Computed values

Q: What does HISS give for a Mg–Hf defect pair (Mg_Si–Hf_Si) in β-Si₃N₄ (spin magnetic moments of 0 and 1 μB in charge states 0 and -1, respectively) (remark: a lower electronic state was found; one vibration describes it poorly; such values missed their lab check)?
A: The S (q = 0, from the q = -1 geometry) is 21, the accepting-mode phonon energy ħΩ for charge state 0, along the 0/-1 configuration coordinate is 91 meV, the S (q = -1, from the q = 0 geometry) is 100, the accepting-mode phonon energy ħΩ for charge state -1, along the 0/-1 configuration coordinate is 36 meV and the PL FWHM (0 K, electron capture, initial charge 0) is 0.59 eV.

Q: What does transition-state theory on HSE06-D3(BJ)//r2SCAN+rVV10 give for the etch step Cl2(g) → Cl (on a further Ge) + Cl (on a further Si), with the surface's Si-Ge parted (the first reaction of Cl2 near the Ge-Si back bond of (*Ge)(*Si)(*SiH)GeH) on Si0.5Ge0.5(100)-(2×1), with one H on each dimer atom (at a site with one Ge that starts bonded to H at 1.54, Si at 2.40, Si at 2.46 and Ge at 2.44 Å, 1.22 nm² cell) (remark: r2SCAN+rVV10 missed its lab check on barriers; another bond may react more easily; one random arrangement of the alloy)?
A: The base-10 logarithm of the reaction rate in s⁻¹ per unoccupied site, starting from the gaseous reactant at 1 Torr and 25 °C is -3.1, the base-10 logarithm of the reaction rate in s⁻¹ per unoccupied site, starting from the gaseous reactant at 1 Torr and 250 °C is -0.7, the base-10 logarithm of the reaction rate in s⁻¹ per unoccupied site, starting from the gaseous reactant at 1 Torr and 600 °C is 0.7, the decadic logarithm of the barrier-crossing rate constant in s⁻¹ from the adsorbed state at 25 °C is 2.3, the decadic logarithm of the barrier-crossing rate constant in s⁻¹ from the adsorbed state at 250 °C is 6.4 and the decadic logarithm of the barrier-crossing rate constant in s⁻¹ from the adsorbed state at 600 °C is 8.6.

Task: estimate the r2SCAN result for Y on Zn's site in Zn4SeS3 in P-43m (an ordered alloy).
Answer: nearest-neighbor Y-S distance (charge state -1) 2.59 Å and distance of the Y atom from the lattice site, charge -1 0.24 Å

Q: What does r2SCAN give for Re diffusion by exchange with a vacancy in trigonal Ta₂C in No. 164 (substituting for Ta, as a complex with a vacant Ta site) (remark: not checked against measurements; a structure wasn't relaxed in its final electronic state)?
A: The vacancy–solute binding energy, positive for attraction is 0.30 eV.

Q: What does r2SCAN give for a Si dangling bond with three N back-bonds where As replaces the Si, near the Si₃N₄/Al₀.₂₅Ga₀.₇₅N interface on the polar faces (Al₀.₂₅Ga₀.₇₅N(0001̄)/a-Si₃N₄, N face, interface 2, distance 1.0 Å into a-Si₃N₄) (remark: one site in one model; the same calculation in HSE06 missed its lab check)?
A: The thermodynamic charge transition level ε(0/-1) referenced to the Al₀.₂₅Ga₀.₇₅N valence band maximum is 2.83 eV.

Task: estimate the r2SCAN+rVV10 result for the etch step (*Ge)2(*GeH)Ge(SH) + HF(g) + H2O(g) → (*Ge)2(*GeH)GeF + H2O(g) + H2S(g) (HF replacing SH, with H2O as the proton's relay) on Ge(100)-(2×1), with one SH and one H on each dimer, and every SH on the same side of the row (at a site where one Ge atom starts bonded to S at 2.26, Ge at 2.45, Ge at 2.46, Ge at 2.50 Å, 1.28 nm² cell).
Answer: bond length of the newly formed Ge–F bond in the product state 1.76 Å

Task: estimate the r2SCAN result for a vacancy–Ge defect pair (V_O–Ge_Al) in sapphire (Al₂O₃) (spin magnetic moments of 1 and 0 μB in charge states 0 and -1, respectively).
Answer: ΔQ (0/-1) 1.68 amu^½ Å and largest atomic displacement between the 0 and -1 charge states 0.17 Å

Task: estimate the HSE06 result for a Zn–Ti defect pair (Zn_Al–Ti_Al) in wurtzite AlN in No. 186 (most stable geometry for each charge state) (remark: its two charges lie on unlike sites or axes; not checked against measurements).
Answer: (0/-1) charge transition level above the VBM at -1.5% hydrostatic volume change 4.138 eV, (0/-1) charge transition level above the VBM at +1.5% hydrostatic volume change 4.042 eV, ε(0/-1) − E_VBM at -2% biaxial (001) strain 4.424 eV, ε(0/-1) − E_VBM at +2% biaxial (001) strain 3.741 eV, (0/-1) charge transition level above the VBM at -1% strain under uniaxial stress along [100], most favorable defect orientation 4.150 eV and (0/-1) charge transition level above the VBM at +1% strain under uniaxial stress along [100], most favorable defect orientation 4.023 eV

Q: What does r2SCAN on r2SCAN+rVV10 geometries give for a Cl atom (bonded to W, and to Ir of the surface; Cl-W 2.55 Å, Cl-surface Ir 2.40 Å; one of 2 alike) of intact adsorbed WCl5 on bare Ir(111) slab (adsorbate coverage of 0.98 per nm²)?
A: The ground-state partial charge on Cl from Bader analysis is -0.43 e, the Bader charge of Cl with the core hole (hole charge included) is 0.01 e and the gain in QTAIM electron population of the adsorbate due to the core hole (exaggerates the charge transfer) is 0.71.

Task: estimate the HSE06 on r2SCAN+rVV10 geometries result for polar orthorhombic (Pca21) HfO2 with Y on 12.5% of the cation sites and compensating vacancies on 3.12% of the O sites ((111) film at +2% biaxial strain, one quasi-random Hf28Y4O62 cell, lowest unconstrained path found for polarization reversal in 32 formula units) (remark: not checked against measurements).
Answer: ferroelectric switching barrier 27.6 meV per formula unit

Task: estimate the LDA result for SrTiO₃ in the perovskite structure with 1 Na and 1 F substituting for Sr and O, respectively, per 4 f.u. (minimum-energy configuration among those sampled, fully optimized, Cm symmetry, a ≤ b ≤ c in pseudocubic notation) (remark: the same calculation in r2SCAN+rVV10 missed its lab check; the cell is polar, so this may be a frozen ferroelectric's response; omits the quantum motion that keeps real SrTiO3 non-polar).
Answer: relative contribution of the soft mode to the lattice dielectric constant along a 0.14

Task: estimate the PBEsol on rescaled r2SCAN geometries result for a free-standing [100] NW (diameter 0.56 nm) of tetragonal TiAl in No. 123 (indexed on the four-atom cell, periodic unit of 6 atoms (Al₃Ti₃), 300 K, current along the nanowire) (remark: not checked against measurements; functionals differ widely on its moments).
Answer: ballistic conductance Gb with EF shifted by -0.2 eV 2.26 G₀, ballistic conductance Gb with EF shifted by -0.1 eV 2.31 G₀, ballistic conductance Gb with EF shifted by +0.1 eV 1.48 G₀ and ballistic conductance Gb with EF shifted by +0.2 eV 1.56 G₀

Task: estimate the r2SCAN molecular dynamics result for the recoil ejection of HfF from the surface of hydroxylated monoclinic HfO₂(1̄11) (2.3 terminal and 2.3 bridging OH per nm²) with OH replaced by F at 3.1 per nm² (HfF (bridging ligands included) given a 22.49 eV kick normal to and out of the surface, 6 Hf-O and 1 F-Hf bonds to the surface, Hf lying 2.66 Å below the top atom, 1.31 nm² lateral cell, 0 K, one MD run) (remark: may be off, as the trajectory didn't conserve energy well).
Answer: PE gain (t = 100.3 fs) 11.61 eV, PE gain (t = 121.3 fs) 12.31 eV, PE gain (t = 145.3 fs) 13.50 eV, PE gain (t = 173.8 fs) 15.02 eV, PE gain (t = 200.8 fs) 15.67 eV and PE gain (t = 229.3 fs) 15.65 eV

Q: What does PBEsol give for HfO₂ (Pca2₁) doped with Sn at 6.25% of the cation sublattice (uniform cation-plane-crossing switching path through Pbcm (oxygen crosses), (001) film, ε_biax = 0%, one quasirandom Hf₃₀Sn₂O₆₄ cell) (remark: not checked against measurements)?
A: The ferroelectric switching barrier is 170.3 meV per formula unit, the energy of the polarization-reversed state with respect to the starting state, for a fixed dopant arrangement is 0.2 meV per formula unit and the spontaneous polarization Ps (half the switched charge along c) is 69.2 μC cm⁻².

Q: What does r2SCAN give for an O atom (bonded to 1 In and 2 Ga; 3.11 Å from the defect) at an O vacancy (charge 0; the missing O was bonded to 1 In and 2 Ga; nearest metals Ga at 1.5 Å, In at 1.5 Å, Ga at 2.5 Å, Ga at 3.3 Å and In at 3.4 Å) in a-In-Ga-O (cation ratio In:Ga = 1:2) (remark: such values missed their lab check; a learned potential made the glass)?
A: The ¹⁷O NMR quadrupolar coupling parameter C_Q is 5.57 MHz and the asymmetry parameter of the nuclear quadrupole interaction is 0.26.

Task: estimate the PBEsol result for the band of the rock of CH3 bonded to N (mixed with the antisymmetric N-C stretch of CH3 bonded to N; the 2nd highest in wavenumber of 4 such; 13 modes per cell) at the reacting site after the step Ta(NMe2)5 → Ta(NMe2)4* + NMe2* on bare Ru(0001) (1.0 nm² cell) (remark: such values missed their lab check in r2SCAN+rVV10; another conformer than in r2SCAN+rVV10; the product may have lower forms).
Answer: intensity-weighted mean harmonic frequency 1055 cm⁻¹

Task: estimate the G0W0@ωB97X-D3(BJ)//ωB97X-D3(BJ) result for gaseous Zr(NEtMe)2 (name: bis(ethylmethylamido)zirconium) (remark: not checked against measurements; a ground state's spin is unsure; spin-contaminated).
Answer: ionization energy of occupied level 13, counted from the highest, degenerate levels grouped 15.6 eV, ionization energy of occupied level 14, counted from the highest, degenerate levels grouped 15.9 eV, ionization energy of occupied level 15, counted from the highest, degenerate levels grouped 19.2 eV, ionization energy of occupied level 16, counted from the highest, degenerate levels grouped 21.5 eV, ionization energy of occupied level 17, counted from the highest, degenerate levels grouped 23.9 eV and ionization energy of occupied level 18, counted from the highest, degenerate levels grouped 27.0 eV

Q: What does r2SCAN ΔSCF on r2SCAN+rVV10 geometries give for a C atom (in CH3Cd; bonded to 3 H and Cd) of reacted CdMe2 (split into CH3Cd (on Cu) and CH3 (on Cu)) on bare Cu(111) slab (adsorbate coverage of 1.14 per nm²) (remark: not checked against measurements; other products may be lower)?
A: The initial-state part of the C 1s shift (relative to C bonded to 3 H and Cd in gaseous CdMe2, after adding the adsorbate-free surface's work function) is 0.64 eV.

Task: estimate the r2SCAN with HSE06 band edges result for substitutional Zn on the Ti site (Zn_Ti) in rutile (TiO₂).
Answer: zero-phonon energy for electron capture at a centre of charge +1 3.04 eV, E_rel (e⁻ capture at q = +1) 1.55 eV, avg. phonon energy (e⁻ capture at q = +1) 61 meV, classical energy barrier to non-radiative electron capture by the defect in charge state +1 0.36 eV and PL FWHM (300 K, electron capture, initial charge +1) 0.80 eV

Q: What does HSE06-D3(BJ)//r2SCAN+rVV10 give for the etch step *Zn + *OH + HF(g) + H2O(g) → *Zn-F + H2O(g) + H2O(g) (HF turning OH into H2O, with H2O as the proton's relay) on hydroxylated wurtzite ZnO(10-10), with 3.0 terminal OH, 3.0 bridging OH and 3.0 H2O per nm² (1.34 nm² slab model)?
A: The E_LUMO of the reacted slab (E_vac = 0, any gas product removed) is -3.97 eV.

Q: What does r2SCAN+rVV10 give for the clean (110) surface of rutile-phase GeO₂ following HBr adsorption to a coverage of 2.8 molecules/nm² (A = 1.07 nm² per surface cell) (remark: from a provisional projection; sensitive to the slab's thickness)?
A: The mean ICOHP per Br-Ge bond, added Br with 1 Ge neighbors is -4.95 eV and the mean ICOBI per Br–Ge bond, added Br with 1 Ge neighbours is 0.71.

Task: estimate the r2SCAN with HSE06 band edges result for substitutional Au on the In site (Au_In) in cubic InAl₃P₄ in No. 215 (alloy with an ordered atomic arrangement).
Answer: zero-phonon energy for electron capture at a centre of charge 0 1.37 eV, E_rel (e⁻ capture at q = 0) 0.18 eV, avg. phonon energy (e⁻ capture at q = 0) 38 meV, lower bound on the HR factor for electron capture at charge 0 4.7, classical energy barrier to non-radiative electron capture by the defect in charge state 0 1.95 eV and PL FWHM (300 K, electron capture, initial charge 0) 0.25 eV

Task: estimate the r2SCAN result for a H–N defect pair (Hᵢ–N_O) in cubic Y₂O₃ (charge 0, C1 symmetry, local vibrational mode: the 3rd highest of 3, a bend or wag of H across its bond to N).
Answer: ν_harm 714 cm⁻¹ and ν̃_harm (¹⁴N → ¹⁵N at the defect's N) 713 cm⁻¹

Task: estimate the ωB97X-D3(BJ) result for the gas-phase silylation Co(tmeda)Cl2 + SiHCl3 → Co(SiCl3)(tmeda)Cl + HCl (tmeda: tetramethylethylenediamine).
Answer: length of the newly formed Co–Si bond in the first product 2.38 Å, MBO of the newly formed Co–Si bond in product 1 0.87, Hirshfeld partial charge on the Co atom of the first product 0.19 e, interatomic distance R(H-Cl) of the newly created bond in the second product 1.28 Å and BO_Mayer(H–Cl) of the new bond in product 2 0.99

Task: estimate the r2SCAN on HSE06 geometries result for a C–B defect pair (C_N–B_N) in h-BN in No. 194 (at the measured lattice, charge 0, spin 1/2, about C1 symmetry, nucleus: N with 3 B at 1.47 to 1.48 Å, 2.76 Å from the atom with the most spin) (remark: in a test radical the isotropic part was over 25% off the all-electron value).
Answer: ¹⁴N isotropic hyperfine coupling constant 2.46 MHz and nitrogen-14 anisotropic hyperfine parameter (A∥ − a)/2 1.17 MHz

Q: What does LC-ωPBE-D3(BJ)/SMD//B3LYP-D4 give for Sc–O bond cleavage by F⁻ in the scandium silicate cluster model Sc(OH)₂(H₂O)-OSi(OH)₃ in aqueous solution (3 additional explicit water molecules, 1 M etchant, pathway in which the metal first binds the incoming group) (remark: this method missed its lab check; includes the metal's uptake of water; the metal may hold too few waters; forms with a further bridge, which can be much lower, were left out)?
A: The reactant-complex free energy at 25 °C, referenced to the free reactants is -32.2 kJ mol⁻¹, the G_rel of the 1st TS (forming Sc–F bond, 25 °C, zero at separated reactants) is -5.4 kJ mol⁻¹, the Gibbs energy change at 25 °C from the separated reactants to the first intermediate (bond uncleaved, metal bearing a new group other than water) is -53.9 kJ mol⁻¹, the free energy of the second transition state (2 hydrogen transfers) with respect to the isolated reactants at 25 °C is -26.8 kJ mol⁻¹, the Gibbs free energy change at 25 °C from the separated reactants to the second intermediate, with the bond intact and a new non-water ligand on the metal center is -26.2 kJ mol⁻¹ and the ΔG‡ for Sc-O bond cleavage via TS3 measured from the separated reactants at 25 °C is -11.3 kJ mol⁻¹.

Task: estimate the LAK on r2SCAN geometries result for an In atom (bonded to 6 O at 2.07 to 2.38 Å) in a-In-Zn-O (cation ratio In:Zn = 5:1) (defect-free, melt-quenched sample 4) (remark: such values missed their lab check, which had only other elements; a learned potential made the glass).
Answer: quadrupole coupling constant C_Q of ¹¹⁵In 188 MHz

Task: estimate the HSE06+D3(BJ)//r2SCAN+rVV10 result for Mn_4 on clean InP(110) (lowest-energy isomer identified, without surface reaction) (remark: the same calculation in r2SCAN+rVV10 missed its lab check; an atom lies within the surface; includes a change of depth between the clusters; rests on an intact structure that is metastable against reacting with the surface; its magnetic state differs between methods).
Answer: energy cost of dividing into two surface-bound clusters with 2 and 2 atoms 1.56 eV

Q: What does r2SCAN give for a Zn atom (neighbours O at 1.89, 1.91, 1.91 and 2.47 Å; nearest metal Ga at 2.92 Å; 4.52 Å from the defect) at an O vacancy holding one H (charge 0; as H on metal; the missing O was bonded to 3 In and 1 Zn; nearest metals Zn at 1.8 Å, In at 2.2 Å, In at 2.4 Å, In at 2.6 Å and Zn at 3.0 Å) in amorphous form of InGaZnO₄ (remark: not checked against measurements; a learned potential made the glass; it may ionize in a larger cell; the isotropic part lacks core polarization; this form is never the stable one in HSE06)?
A: The isotropic ⁶⁷Zn hyperfine coupling constant is 14.9 MHz, the ⁶⁷Zn hyperfine coupling Axx (smallest-magnitude principal value) is 11.3 MHz, the intermediate-magnitude principal value of the ⁶⁷Zn hyperfine tensor is 12.4 MHz and the principal ⁶⁷Zn HFCC (largest in magnitude) is 21.0 MHz.

Task: estimate the DD-PBE0 on r2SCAN geometries result for an extra Co atom in ordinary-density amorphous SiO₂ built by bond switching (ground-state site in each structural model, averaged over models) (remark: not checked against measurements; the glass is a bond-switching model).
Answer: transition level ε(1+/2+) measured from the VBM 5.19 eV and transition level ε(1−/1+) measured from the VBM 7.54 eV

Q: What does r2SCAN give for I-doped wurtzite CdSe (P6₃mc) with I on 2.78% of the Se sites (4.9×10²⁰ cm⁻³) (neutral dopant superlattice, r2SCAN+rVV10 cell parameters of the undoped host) (remark: the same calculation in HSE06 missed its lab check)?
A: The SOC-induced change in the optical effective mass (undoped host, rigid-band approximation, same electron concentration) is 0.0 %.

Task: estimate the HSE06 on r2SCAN geometries result for an O atom (bonded to 2 Ga and 2 Zn; to 2 Ga and 1 Zn without the defect; 2.93 Å from the defect) at an O vacancy holding one H (charge +1; as H on metal; the missing O was bonded to 1 Ga and 2 Zn; nearest metals Zn at 1.6 Å, Zn at 1.9 Å, Ga at 2.8 Å, Ga at 3.2 Å and Ga at 3.4 Å) in a-Ga-Zn-O (cation ratio Ga:Zn = 1:1) (remark: such values missed their lab check; a learned potential made the glass; includes a lasting rearrangement of the glass; the sign means little, as η is near 1).
Answer: ¹⁷O NMR quadrupolar coupling parameter C_Q -3.38 MHz